Computed values

compound	case	theory	remark	segregation energy from a substitutional site in bulk NiSi2 (negative if bound) [eV]
Si occupying a Ni site at the coincidence-site-lattice Σ5 (310)[001] symmetric tilt boundary in fluorite NiSi₂	in place of an nickel atom 0.2 Å from the boundary plane, one antisite atom per 0.92 nm²	r2SCAN	not checked against measurements	-1.60